1. Cu1 In4 (space group P4/nbm), (001) surface, d_slab = 11.5 Å: HSEsol calculated VBM–CBM gap 0.00 eV
2. InGaSe3 (space group C2/m), sheet, 1 layer: HSE03 calculated VBM–CBM gap 1.97 eV
3. Bi1 Co1 Cu1 In1 (space group Pmn21): LDA calculated VBM–CBM gap 0.00 eV
4. S10 Sn2 Ti2 V1 (space group C2/m): HSE06+D3(BJ) calculated VBM–CBM gap 0.70 eV
5. Ni8 Ti1 (space group I4/mmm), (100) surface, d_slab = 11.1 Å: PBEsol calculated VBM–CBM gap 0.00 eV
6. Co1 Fe2 Ni3 (space group P-3m1), (11-20) surface, d_slab = 6.2 Å: HSEsol calculated VBM–CBM gap 0.00 eV
7. CdHgS2 (space group Pna21): r2SCAN calculated VBM–CBM gap 0.72 eV
8. Mo1 Rh1 Ta1 Ti1 (space group F-43m), (110) surface, d_slab = 6.6 Å: MGGAC calculated VBM–CBM gap 0.00 eV